Q: What does r2SCAN-D4/SMD//B3LYP-D4 with 12 explicit outer waters give for [TaO(OH)₃(H₂O)₂](aq) + H₂NSO₃⁻(aq) + H⁺(aq) ⇌ [Ta(H₂NSO₃)(OH)₄(H₂O)](aq) + H₂O (ligand, in any protonation state: sulfamate) (remark: not checked against measurements, and ωB97M-V/SMD's mean absolute error on binding constants is 1.8 log units)?
A: The log10 of the equilibrium constant at 25 °C is -0.7.

Q: What does ωB97M-V/SMD//B3LYP-D4 with 12 explicit outer waters plus a DLPNO-CCSD(T) correction found without them give for the aqueous equilibrium [MoO2(OH)2(H2O)] + Cl⁻ + H⁺ ⇌ [MoO2Cl(OH)(H2O)2] (remark: not checked against measurements, and ωB97M-V/SMD's mean absolute error on binding constants is 1.8 log units)?
A: The log10 of the equilibrium constant at 25 °C is 5.6.

Task: estimate the ωB97M-V/C-PCM//B3LYP-D4 with no outer waters result for the ligand-exchange equilibrium [WOF₄(H₂O)] + HF ⇌ [WF₅(OH)] + H₂O in water (remark: not checked against measurements, and ωB97M-V/SMD's mean absolute error on binding constants is 8.1 log units).
Answer: log10 of the equilibrium constant at 25 °C -9.5

Q: What does ωB97M-V/C-PCM//B3LYP-D4 with no outer waters and a literature proton hydration energy give for [MoOCl(OH)₃(H₂O)]⁻(aq) + Cl⁻(aq) + H⁺(aq) ⇌ [MoOCl₂(OH)₂(H₂O)]⁻(aq) + H₂O (remark: not checked against measurements, and ωB97M-V/SMD's mean absolute error on binding constants is 8.1 log units)?
A: The log10 of the equilibrium constant at 25 °C is 5.0.

Q: What does ωB97M-V/C-PCM//B3LYP-D4 with no outer waters give for the aqueous equilibrium [B(OH)3] + C3H4O4 ⇌ [B(C3H3O4)(OH)2(H2O)] (ligand, in any protonation state: malonate) (remark: not checked against measurements, and ωB97M-V/SMD's mean absolute error on binding constants is 8.1 log units)?
A: The log10 of the equilibrium constant at 25 °C is -9.3.

Q: What does PBE0-D3(BJ)/SMD//B3LYP-D4 with no outer waters give for the ligand-exchange equilibrium [VOF₃(HF)(H₂O)] + HF ⇌ [VF₅(H₂O)] + H₂O in water (remark: not checked against measurements, and ωB97M-V/SMD's mean absolute error on binding constants is 8.1 log units)?
A: The log10 of the equilibrium constant at 25 °C is -12.4.

Q: What does r2SCAN-D4/SMD//B3LYP-D4 with no outer waters give for the ligand-exchange equilibrium [Zr(OH)₄(H₂O)₂] + HF ⇌ [ZrF(OH)₃(H₂O)₂] + H₂O in water (remark: not checked against measurements, and ωB97M-V/SMD's mean absolute error on binding constants is 8.1 log units)?
A: The log10 of the equilibrium constant at 25 °C is 12.1.

Q: What does LC-ωPBE-D3(BJ)/SMD//B3LYP-D4 with no outer waters give for the complexation reaction [TiOF₄]²⁻ + HF = [TiF₅(OH)]²⁻ in water (remark: not checked against measurements, and ωB97M-V/SMD's mean absolute error on binding constants is 8.1 log units)?
A: The log10 of the equilibrium constant at 25 °C is 7.9.